transition-state theory on rev-vdW-DF2//r2SCAN+rVV10 run on Si(001)-(2×1), bare except at the reaction site, reaction AlCl2* → AlCl* + Cl* (decomposition of an adsorbed fragment; the group's Cl moves to a surface Si atom that is two bonds from its site, and its Al atom bonds to a surface Si atom that is three or more bonds from its site) at the two atoms of one dimer (Si-AlCl2 and Si-Cl), A = 2.36 nm² per surface cell (remark: r2SCAN+rVV10 missed its lab check on barriers; the saddle may be that of another motion; the surface rearranged as it relaxed) finished: base-10 logarithm of the rate constant (s⁻¹) at 400 °C, with an intermediate as the initial state = 10.5, base-10 logarithm of the rate constant (s⁻¹) at 600 °C, with an intermediate as the initial state = 11.0, base-10 logarithm of the rate constant (s⁻¹) at 800 °C, with an intermediate as the initial state = 11.4, base-10 logarithm of the rate constant (s⁻¹) at 1000 °C, with an intermediate as the initial state = 11.6